| Crystal | Space group | Theory | Formation enthalpy [eV atom⁻¹] |
|---|---|---|---|
| Cl8 Hg2 K1 La1 | P-1, #2 | r²SCAN+rVV10 | -1.7 |
| 3R-LiTiS2 | R-3m, #166 | DFT-r2SCAN | -1.6 |
| K5LiAs2 | P63/mmc | r²SCAN+rVV10 | -0.5 |
| Cs1 Dy1 S3 Zn1 | Cmcm, #63 | r²SCAN+rVV10 | -1.8 |
| N2 S1 Sr2 | C2/c, #15 | DFT-r2SCAN | -1.3 |
| MoSBr3 | C2/c | r²SCAN+U+rVV10 | -0.6 |
| Am | Fm-3m | DFT-r2SCAN | 0.0 |
| Mg6Pd2Sn | Immm | DFT-r2SCAN | -0.4 |
| Al4 Ni1 Pd1 Sr2 | Amm2, #38 | DFT-r2SCAN | -0.6 |
| CH6MnN10 | P21/c, #14 | r²SCAN+rVV10 | 0.0 |
| Ac1 Cs1 S4 Ti1 | P21/m, #11 | r²SCAN+rVV10 | -2.0 |
| Mn3Ni3Sn2 | R3m | DFT-r2SCAN | -0.2 |